- CoTi4Se8 [C2/m]: GGA-PBEsol density 6.040 g cm⁻³, avg. NN distance rNN 2.461 angstrom, length of lattice vector a 11.57 angstrom, b lattice parameter 6.977 angstrom, unit-cell parameter c 8.305 angstrom, β angle of the conventional unit cell 133.6 degrees
- GaAl4N5 [I-4m2]: r²SCAN Debye temperature from elastic constants 868.7 K
- MoNb2TaC4 [P1], Cm order: r2SCAN+SOC (remark: doubtful: it includes the strain energy of another functional's geometry) energy per atom referenced to the C2/m atomic arrangement -2.721 meV per atom
- NiCoSc6 [Pmmm]: GGA-PBEsol density 4.134 g cm⁻³, avg. NN distance rNN 2.792 angstrom